bilayer of GaSe-type Ga2SSe (Se-Ga-Ga-S from the bottom) on GaSe in AbbA BccB stacking, stacking listed bottom to top, anions in uppercase, layers strained to a common in-plane lattice constant | rev-vdW-DF2 (remark: not checked against measurements; sensitive to the choice of valence shells) | interlayer distance between facing atomic planes 3.235 Å
Co (P6<sub>3</sub>/mmc), under hydrostatic tension | PBEsol (remark: past the first instability in PBEsol) | stored elastic energy at 8% mean normal strain 342.1 meV per atom | stored elastic energy at 10% mean normal strain 498.7 meV per atom | stored elastic energy at 12% mean normal strain 671.2 meV per atom | stored elastic energy at 14% mean normal strain 855.4 meV per atom | stored elastic energy at 16% mean normal strain 1047.8 meV per atom | stored elastic energy at 18% mean normal strain 1245.4 meV per atom
amorphous 1:3:6 indium-gallium-zinc oxide, O atom (bonded to 1 In, 2 Ga and 1 Zn; 3.91 Å from the defect) at interstitial H (charge +1; as a hydroxyl; nearest metals Ga at 2.2 Å, Zn at 2.3 Å, Zn at 2.3 Å, Zn at 2.7 Å and Zn at 2.8 Å) | HSE06 on r2SCAN geometries (remark: such values missed their lab check; a learned potential made the glass; includes a lasting rearrangement of the glass) | ¹⁷O quadrupolar coupling constant C_Q 3.07 MHz
HfO<sub>2</sub>(-111) (monoclinic, hydroxylated, terminal OH 2.3/nm², bridging OH 2.3/nm²), band of the bend of OH bonded to two Hf (the highest in wavenumber of 4 such; one mode per cell) at the reacting site after the step O-H* + RuCp2 → O-Ru(C5H5)* + CpH, computational cell 1.3 nm² in area | PBEsol (remark: not checked against measurements; the product may have lower forms) | infrared intensity I<sub>⊥</sub> (per cell, field perpendicular to the surface plane) 0.0 km/mol
wurtzite AlN (P6<sub>3</sub>mc), V<sub>Al</sub>–Si<sub>Al</sub> pair, charge 0, spin 1, about C1 symmetry, nucleus: Al with 4 N at 1.86 to 1.92 Å, 5.03 Å from the atom with the most spin | HSE06 (remark: the isotropic part lacks core polarization) | smallest-magnitude principal value of the ²⁷Al hyperfine tensor -13.7 MHz | intermediate-magnitude principal value of the ²⁷Al hyperfine tensor -15.5 MHz | largest-magnitude principal value of the ²⁷Al hyperfine tensor -15.7 MHz
C on Si's site near the interface of SiO2 on 4H-SiC(1-100), 2.7 Å into the amorphous SiO2 from interface 1, at a site bonded to 4 O | HSE06 (remark: one site in one model) | total spin moment in charge state 0 0.00 Bohr magnetons | d(C–O), shortest bond of the C atom, q = 0 1.389 Å | IAO partial charge on C (charge state 0) 0.81 e
layered hexagonal (held flat) BeO with Mg on 8.33% of the cation sites, stress-free, one quasi-random Be44Mg4O48 cell | r2SCAN+rVV10 | crystal volume per cation-sublattice site 16.16 Å3 | axial ratio 1.803
a-GaZnO (Ga:Zn = 2:1), O atom (bonded to 3 Ga and 1 Zn; 3.74 Å from the defect) at an O vacancy holding two H (charge 0; as two H on metals; the missing O was bonded to 2 Ga and 1 Zn; nearest metals Ga at 1.7 Å, Ga at 1.9 Å, Zn at 2.0 Å, Zn at 3.0 Å and Ga at 3.1 Å) | r2SCAN (remark: not checked against measurements; a learned potential made the glass; with the core hole its sign may differ) | O 1s BE shift (initial state only) vs. mean O BE of the defect-free film -0.21 eV | initial-state ΔBE(O 1s) vs. the same atom without the defect -0.13 eV
Cd-substituted wurtzite ZnS (8.33% cation-site substitution), zero external stress, single Zn<sub>44</sub>Cd<sub>4</sub>S<sub>48</sub> SQS cell, concerted ferroelectric switching via layered hexagonal geometry | HSE06 on r2SCAN+rVV10 geometries (remark: not checked against measurements) | polarization switching barrier 323.2 meV per formula unit
zinc-blende GaAs (F-43m), S on As's site next to interstitial H, in its lowest form at each charge | r2SCAN (remark: the pair may not be bound) | defect relaxation volume in charge state +2 at E<sub>F</sub> = E<sub>VBM</sub> 12.8 Å3 | relaxation volume (charge state +2, electron reservoir at the CBM) 48.3 Å3 | biaxial strain coefficient of the defect formation energy ((001) plane, tensile positive), lowest value over all orientations, charge state +2, Fermi energy at the valence-band edge -70 meV/% | maximum dE_f/dε over defect orientations for biaxial tensile strain in the (001) plane, q = +2, E<sub>F</sub> at the VBM -64 meV/% | dE_f/dε for uniaxial stress ∥ [110] (ε > 0 in tension, q = +2, E<sub>F</sub> = E<sub>VBM</sub>, min. over orientations) -47 meV/% | max. dE_f/dε over orientations (uniaxial stress ∥ [110], tensile ε > 0, q = +2, E<sub>F</sub> = E<sub>VBM</sub>) -17 meV/%
bond scission of adsorbed AlH<sub>2</sub>(CH<sub>3</sub>) that gives AlH<sub>2</sub>* and CH<sub>3</sub>* on the Al-terminated (10-11) surface of Ni<sub>2</sub>Al<sub>3</sub> | r2SCAN+rVV10//rev-vdW-DF2 (remark: the same calculation in rev-vdW-DF2 missed its lab check) | transition-state energy relative to the adsorbed reactant 0.75 eV | transition-state level on the energy profile, with the gas-phase reactant as zero -1.86 eV
alpha-Al<sub>2</sub>O<sub>3</sub> (R-3c), V<sub>O</sub>–Y<sub>Al</sub> pair, charge -1, spin 1/2, about C1 symmetry, nucleus: O with 4 Al at 1.84 to 2.05 Å, 2.99 Å from the atom with the most spin | HSE06 | ¹⁷O HFC principal value A<sub>ii</sub> (lowest in magnitude) -51.2 MHz | ¹⁷O principal hyperfine coupling constant (middle by magnitude) -51.5 MHz | ¹⁷O HFC principal value A<sub>ii</sub> (greatest in magnitude) -66.4 MHz | A<sub>iso</sub>^core(¹⁷O) 2.93 MHz
vapor-phase abstraction reaction of Ti(CH<sub>3</sub>)Cl<sub>3</sub> with oxygen atoms producing Ti(CH<sub>2</sub>)Cl<sub>3</sub> and OH | ωB97X-D3(BJ) | S(TS) − S(separated reactants) at 298 K and 1 bar on the triplet path -107.5 J/(mol K) | zero-point component of ΔH‡ for the S = 1 pathway vs. separated reactants -15.9 kJ/mol
reconstructed, unterminated β-Si<sub>3</sub>N<sub>4</sub>(0001) slab, one impact of a neutral 35 eV Ar atom, perpendicular impact, aimed 1.78 Å laterally from a N atom 0.8 Å beneath the top and 0.46 Å from a Si atom 1.9 Å beneath the top, 0 K slab, at the instant of greatest force on the projectile | RPBE on r2SCAN geometries (remark: not checked against measurements; one trajectory, not a mean) | potential energy U, with U = 0 for the slab at rest and the projectile infinitely far away 19.80 eV
initially bare Ge(100), with buckled dimers (p(2×2)), after adsorbing 7.8 Cl per nm², removal of one surface atom as GeCl2(g), 1.28 nm² cell | RPBE//r2SCAN+rVV10 (remark: not checked against measurements; a rebuilt layer, which a real surface needn't reach; an upper bound) | E<sub>removal</sub> (easiest site found, any ligands from the surface) -0.15 eV
the reaction SiH3N(CH3)2* → SiH2N(CH3)2* + H* on Si-terminated TaSi2(10-12) precovered with 7.9 Br per nm², 1.53 nm² cell | rev-vdW-DF2 (remark: this method missed its lab check on clean surfaces' barriers; the layer has a lower arrangement that the search missed; the surface itself rearranges; the layer rearranges into a higher form than its reference, and a lower one may exist; may include a further rebuilding of the surface) | transition-state level on the energy profile, with the gas-phase reactant as zero 0.87 eV